DFT results

formula, symmetry, system, theory, average DOS within approximately ±0.4 eV of the Fermi level [states/eV per atom]
OTi6, "C2/m, monoclinic", "Cl_O defect, 1-in-4 replacement", DFT-PBEsol, 0.928
B2Ca3GePd9, "P-3m1, trigonal", "Ga_B defect, 1-in-4 replacement", DFT (r2SCAN), 0.314
NbRh, "P2/m, monoclinic", "Au_Rh defect (site 2 of 2), 1-in-12 replacement", AM05, 0.919
AgPd5Se, "P4/mmm, tetragonal", -, DFT (r2SCAN), 0.501